We ran PBEsol on Mg4S3Te (space group Pm) (+2.25% uniaxial strain along [010], other dimensions held) and found that its electron band mass is 0.23 mₑ.

We ran PBE on NaBiSn2O6 (space group P4mm) (pressure: 1.5 GPa) and found that its electron band mass is 0.27 mₑ.

We ran PW91 on W3MoO12 (space group I4mm) ((001)-plane biaxial strain: -2.4%) (remark: doubtful: the gap is so narrow that the bands may be inverted) and found that its electron band mass is 0.23 mₑ.

We ran BLYP on 15R-zinc(II) sulfide and found that its electron band mass is 0.16 mₑ. In experiments on ZnS (phase not stated), the electron mass is 0.28 m_e (at Γ).

When Hf2ZrTiO8 (space group Pmm2) (pressure: 10 GPa) is calculated with optB88-vdW (remark: doubtful: the differences between the cells may be largely numerical noise or rounding), the electron band mass is 1.27 mₑ.

We ran GFN1-xTB (tight binding) on GeSi5C6 (space group P3m1) (under uniaxial strain of +3% in the [11-20] direction) and found that its electron band mass is 0.67 mₑ.

We ran PBEsol on KNaMgF4 (space group I4mm) (-3.6% biaxial strain in the (001) plane, other dimensions held) and found that its electron band mass is 0.57 mₑ.

We ran rev-vdW-DF2 on tungsten trisulphide (space group P-42_1m) (pressure: 1.5 GPa) and found that its electron band mass is 1.20 mₑ.

When Pb3S2Se (space group Cmcm) is calculated with PBEsol, the electron band mass is 0.15 mₑ.

We ran LDA on InGa5Al2S8 (space group P3m1) and found that its electron band mass is 0.61 mₑ.

We ran PBE+D3 on SnSiO4 (space group F-43m) (pressure: 2 GPa) and found that its electron band mass is 0.46 mₑ.

We ran rVV10 on h-BN (space group P63/mmc) (-0.75% uniaxial strain along [1-100]) and found that its electron band mass is 0.55 mₑ.

We ran PBE on CsTlTiF6 (space group P3m1) (under uniaxial strain of -3% in the [11-20] direction) (remark: doubtful) and found that its electron band mass is 7.12 mₑ.

We ran PBE+D3(BJ) on octalithium stannate (space group R-3) and found that its electron band mass is 0.59 mₑ.

We ran PBEsol on PbCd2S3 (space group Imm2) and found that its electron band mass is 0.62 mₑ.

When Cu2InGaO4 (space group P-3m1) is calculated with PBE, the electron band mass is 0.47 mₑ.

When WMo3S8 (space group Imm2) (+1% biaxial strain in the (010) plane) is calculated with GFN1-xTB (tight binding), the electron band mass is 0.79 mₑ.

When demicheleite-(Cl) (bismuth sulfide chloride) is calculated with PBEsol+D3(BJ), the electron band mass is 0.81 mₑ.

We ran PBEsol+D3 on Sn4S3Se5 (space group Cm) (remark: doubtful) and found that its electron band mass is 0.30 mₑ.

When P2Se5 (space group Fdd2) (+2.4% biaxial strain in the (100) plane, other dimensions held) is calculated with optB88-vdW (remark: doubtful: the gap is so narrow that the bands may be inverted), the electron band mass is 0.63 mₑ.

When ZrSnO4 (space group Cmmm) is calculated with PBE, the electron band mass is 0.33 mₑ.

We ran PBE on Sn3Si2GeS12 (space group P1) (remark: doubtful) and found that its electron band mass is 1.05 mₑ.

When InGa2N3 (space group P3m1) is calculated with PBEsol, the electron band mass is 0.07 mₑ.

We ran GFN1-xTB (tight binding) on GeSi2N4 (space group Pm) ((001)-plane biaxial strain: +1%) (remark: doubtful) and found that its electron band mass is 0.86 mₑ.

We ran PBE on Ca2SrTi3O9 (space group Amm2) (-4.5% uniaxial strain along [100], other dimensions held) and found that its electron band mass is 0.63 mₑ.

When SiGe (space group Cm) (+1.5% shear strain between [010] and [001]) is calculated with optB88-vdW (remark: doubtful), the electron band mass is 0.28 mₑ.

When InGa3Se2S2 (space group P3m1) is calculated with PBE+D4, the electron band mass is 0.14 mₑ.

We ran LDA on BeZnSnGeP4 (space group I-4) (sheared by +1.5% between the [001] and [110] axes) and found that its electron band mass is 0.43 mₑ.

We ran PBEsol on Al6SbAs5 (space group P3m1) and found that its electron band mass is 0.32 mₑ.

When CdZnW2O8 (space group P2) ((001)-plane biaxial strain: -3%) is calculated with vdW-DF-cx (remark: doubtful), the electron band mass is 2.25 mₑ.

When Hf3SSe5 (space group R3) (+1% biaxial strain in the (0001) plane) is calculated with rev-vdW-DF2, the electron band mass is 0.49 mₑ.

When a sheet of PtZrTiS6 (+0.75% biaxial strain in its plane) is calculated with PBE, the electron band mass is 1.25 mₑ.